PBE+D3(BJ) predicts that ReSSe (P63mc) has a formation enthalpy of -0.25 eV/atom.